Simulation summary

| Crystal | Symmetry | System | Functional | Result |
|---|---|---|---|---|
| VNbC<sub>2</sub> (vanadium niobium carbide) | P4/mmm | - | DFT-PBE | lattice parameter a 3.079 Å; unit-cell edge length c 4.335 Å; theoretical density 6.784 g/cc; average nearest-neighbor distance ⟨d<sub>NN</sub>⟩ 2.168 Å |
| Mo4Se5S3 | Cm | +1% uniaxial strain along [010], other dimensions held | r2SCAN+D3(BJ) | average nearest-neighbor distance ⟨d<sub>NN</sub>⟩ 2.453 Å; shortest center-to-vertex distance in the Mo coordination polyhedron 2.398 Å; distance from molybdenum to the furthest atom in its first coordination sphere 2.535 Å |
| rock-salt LiCl | Fm-3m | +2% biaxial strain in the (001) plane, other dimensions held | PBE+D3(BJ) | elastic strain energy 2.281 meV atom⁻¹; direction-averaged in-plane stress σ<sub>ip</sub> (positive for tension) 1.669 GPa |
| Li<sub>2</sub>PNbS<sub>6</sub> | R3 | uniaxial strain ε = +2% along [1-100] | PET-MAD-S 1.6+D3(BJ) (machine-learned potential) | mean atomic volume 21.0 Å³/atom |